DFT results

Within PBE0-D3(BJ) on r2SCAN+rVV10 geometries, the reaction As-Se + H2 → As-H + H-Se of one molecule with one As-Se bond in As$_2$Se$_3$ (amorphous) (attack on the As of an AsSe3 unit at one 2.44 Å bond chosen for a low saddle point, leaving Se shared by 2 As with a bridging angle of 84°) (remark: not checked against measurements; a learned potential made the glass) is found to have an energy of the pre-reaction complex relative to the gas-phase molecule and the bare glass of 0.16 eV.

The reaction Si-H + H2S → Si-SH + H2 of one molecule with one Si-H bond in hydrogenated amorphous silicon (a-Si:H) containing 10% hydrogen (H$_{12}$Si$_{108}$ supercell) (one 1.49 Å Si–H bond picked for a low transition state, attacked Si bonded to 1 H and 3 Si, leaving H bonded to 1 Si) was studied in r2SCAN+rVV10 (remark: not checked against measurements; a learned potential made the glass; some cells of the glass have a lower form), where its energy of the pre-reaction complex relative to the gas-phase molecule and the bare glass equals -0.49 eV.

Within rev-vdW-DF2 on r2SCAN+rVV10 geometries, the reaction Si-O + HBr → Si-Br + H-O of one molecule with one Si-O bond in Si$_{36}$O$_{75}$H$_6$ model of amorphous SiO$_2$ with a 1:6 OH-to-Si ratio (attack on the Si of an SiO4 unit at one 1.64 Å bond chosen for a low saddle point, leaving O shared by 2 Si with a bridging angle of 125°) (remark: not checked against measurements; the glass is a bond-switching model) is found to have an energy of the pre-reaction complex relative to the gas-phase molecule and the bare glass of -0.44 eV.

Within PBE0-D3(BJ) on r2SCAN+rVV10 geometries, the reaction Si-C + H2 → Si-H + H-C of one molecule with one Si-C bond in hydrogenated amorphous silicon carbonitride (SiCN:H) with 21% H (modelled as Si46N32C26H28) (at one 2.09 Å bond picked for a low transition state, with the attacked Si bonded to 2 N and 2 C, and the leaving C to 1 H and 3 Si at angles of 101°, 111° and 129° to the bond) (remark: not checked against measurements; the glass is a bond-switching model; this glass's gap and easiest reactions may be those of defects) is found to have an energy of the pre-reaction complex relative to the gas-phase molecule and the bare glass of 0.65 eV.

Within rev-vdW-DF2 on r2SCAN+rVV10 geometries, the reaction Ga-O + CH3OH → Ga-OCH3 + H-O of one molecule with one Ga-O bond in amorphous InGaZnO4 (at one 1.91 Å bond picked for a low transition state, with the attacked Ga bonded to 5 O, and the leaving O to 2 Ga and 1 In at angles of 104° and 105° to the bond) (remark: not checked against measurements; a learned potential made the glass; other bonds change too; the search is unsure in glasses with a metal) is found to have an energy of the pre-reaction complex relative to the gas-phase molecule and the bare glass of 0.78 eV.

The reaction Si-O + CH3OH → Si-OCH3 + H-O of one molecule with one Si-O bond in borophosphosilicate glass with a 3:2:14 molar ratio of boron to phosphorus to silicon (model composition Si$_{28}$B$_6$P$_4$O$_{75}$) (single site chosen for a low-energy product: bond length 1.64 Å, Si under attack bound to 4 O, departing O bound to 1 P and 1 Si with a bond angle of 137°) was studied in PBE0-D3(BJ) on r2SCAN+rVV10 geometries (remark: not checked against measurements; the glass is a bond-switching model), where its energy of the pre-reaction complex relative to the gas-phase molecule and the bare glass equals -0.54 eV.

Within r2SCAN+rVV10, the reaction Si-O + H2S → Si-SH + H-O of one molecule with one Si-O bond in amorphous silicon oxycarbide with 9% C and no H (modelled as Si42C10O64) (at one 1.63 Å bond picked as typical, with the attacked Si bonded to 4 O, and the leaving O to 2 Si at an angle of 134° to the bond) (remark: not checked against measurements; the glass is a bond-switching model) is found to have an energy of the pre-reaction complex relative to the gas-phase molecule and the bare glass of -0.49 eV.